Computed values

Compound; Space group; Functional; Result
Mn4Ni5Zn; P4/mmm; r2SCAN + SOC; spin magnetisation 1.86 T
AuScSnTe3; Cmcm; r2SCAN+rVV10; "tin 5p occupation number per atom 1.9; tellurium 5s occupation number per atom 1.8; Te 5s-band center vs. EF (occupied states) -11.68 eV; tellurium 5p occupation number per atom 4.5; Te 5p-band center vs. EF (occupied states) -3.14 eV"
Sr2CaAg3Bi4; P-4m2; r2SCAN+rVV10; "silver 4d occupation number per atom 9.9; Ag 4d-band center vs. EF (occupied states) -5.19 eV; bismuth 6s occupation number per atom 1.9; Bi 6s-band center vs. EF (occupied states) -11.21 eV; bismuth 6p occupation number per atom 4.2; Bi 6p-band center vs. EF (occupied states) -2.67 eV"
FeCoPd6; P4/mmm, no. 123; r2SCAN meta-GGA; atomic volume 14 Å^3/atom